Simulation summary

amorphous In-Ga oxide (In:Ga = 2:1), Ga atom (bonded to 4 O; 3.24 Å from the defect) at interstitial H (charge +1; as a hydroxyl; nearest metals In at 2.3 Å, In at 2.6 Å, In at 2.7 Å, In at 2.7 Å and Ga at 3.0 Å)
functional: LAK on r²SCAN geometries
remark: such values missed their lab check; a learned potential made the glass; the sign means little, as η is near 1
C_Q(⁷¹Ga): 14.9 MHz